Computed values

cubic BaS (Pm-3m, No. 221) by PBEsol+D3(BJ) => theoretical smallest direct gap 1.254 eV [measured: BaS (NaCl structure, Fm-3m): smallest direct gap = 3.94 eV (2 K, at X)]
orthorhombic SiS2 (Ibam, No. 72) by SOGGA => theoretical smallest direct gap 3.289 eV
ZnSc2SnO6 (R3) by DD-RSH-CAM => theoretical smallest direct gap 5.915 eV
triclinic C17H15NO4 (P1, No. 1) by r2SCAN0 => theoretical smallest direct gap 4.417 eV
monoclinic InGaAl2P2SbAs (Cm, No. 8), -2% biaxial strain parallel to (010) by r2SCAN => theoretical smallest direct gap 0.484 eV
orthorhombic CsRbAu2SSe (Amm2, No. 38) by HSE06 => theoretical smallest direct gap 2.320 eV, hole mass (harmonic mean over directions) 0.461 m_e
trigonal Cd5Hg3S8 (P3m1, No. 156), +0.8% biaxial strain parallel to (11-20) by HSE06 => theoretical smallest direct gap 1.190 eV
rhombohedral CaZnPH (R-3m, No. 166) by HSE12 => theoretical smallest direct gap 3.308 eV, hole mass (harmonic mean over directions) 0.310 m_e